Calculated properties

Compound & Symmetry & Functional & Result \\
\hline
Fr5KH6 & C2/m & r2SCAN+rVV10 & atomic volume 31.0 A^3/atom \\
Cu$_{7}$Zn$_{2}$Al$_{2}$ intermetallic & Imm2, no. 44 & r2SCAN & E$_{form}$ -0.10 eV/atom \\
BaPdPtIn5 & Imm2 & r2SCAN & N(E$_{F}$) 0.28 per eV per atom \\
Ca2CrRuO6 & C2/m & r2SCAN & average chromium spin moment with its induced spin polarisation included 2.65 μB; average ruthenium spin moment with its induced spin polarisation included 2.64 μB \\
bismuth nickel aluminum oxide Bi$_{2}$NiAlO$_{6}$ & R3, no. 146 & HSE06 & calculated E$_{g}$ 0.94 eV \\
Mg3AuAl3Ge2 & P-62m & r2SCAN & L* (CIELAB colour) 81; redness (a*) 4; CIE b* -1; chroma (C*$_{ab}$) 4 \\
lanthanum yttrium gold telluride La$_{2}$YAuTe$_{5}$ & Cmc2$_{1}$, no. 36 & r2SCAN shifted to the HSE06 gap with spin–orbit coupling & calculated onset energy in excess of the band gap E$_{g}$ 0.35 eV; direct optical absorption onset E$_{onset}$ at 10 μm⁻¹ 1.41 eV; linear absorption coefficient (direct transitions, 589 nm) 20 per μm; ideal solar cell efficiency η (thickness L = 0.5 μm, direct absorption) 9.3 % \\
C5H9NO5Rh & P-1 & r2SCAN+rVV10 & E$_{form}$ -0.56 eV/atom \\
lithium chromium sulfide LiCrS$_{2}$ & P$\bar{3}$m1, no. 164 & r2SCAN shifted to the HSE06 gap & RI at 589 nm (polarization ⊥ c) 3.07; index of refraction for c-polarized light (589 nm) 2.77 \\
Hf$_{2}$MnPt intermetallic & P4/mmm, no. 123 & r2SCAN & average Bader volume of Hf 14.6 Å3; average Bader volume of Mn 17.2 Å3; average Bader volume of Pt 24.6 Å3 \\
Li$_{4}$GdSbO$_{6}$ & C2, no. 5 & r2SCAN & hole mass 9° off [10$\bar{1}$] 1.9 m_0; hole eff. mass (b direction) 6.6 m_0; hole mass 7° off [101] 10 m_0 \\
sodium uranium plutonium selenide Na$_{2}$U$_{2}$PuSe$_{6}$ & C2/m, no. 12 & r2SCAN+rVV10 & n(U 6d) per atom summed over filled states 2.2; n(U 5f) per atom summed over filled states 3.0; centre of gravity of the occupied U 5f states with respect to the top of the valence band -0.72 eV; n(Pu 6d) per atom summed over filled states 2.0; n(Pu 5f) per atom summed over filled states 5.3; centre of gravity of the occupied Pu 5f states with respect to the top of the valence band -1.19 eV \\
Pd$_{8}$ZnAl$_{2}$ intermetallic & Immm, no. 71 & r2SCAN & ε$_{2}$ at 3 eV excluding the intraband (Drude) term 11; ε$_{2}$ at 5 eV excluding the intraband (Drude) term 4.8 \\
LaAu$_{6}$Al intermetallic & P4/mmm, no. 123 & r2SCAN & compression modulus 111 GPa \\
potassium thallium beryllium chloride KTlBe$_{2}$Cl$_{6}$ & C2/c, no. 15 & r2SCAN+rVV10 & average net Bader charge per K atom 0.88 e; average net Bader charge per Tl atom 0.78 e; average net Bader charge per Be atom 1.72 e; average net Bader charge per Cl atom -0.85 e \\
RhPdGa$_{2}$ intermetallic & P4/mmm, no. 123 & r2SCAN & reflectance dip wavelength 500 nm; dip reflectance 42 % \\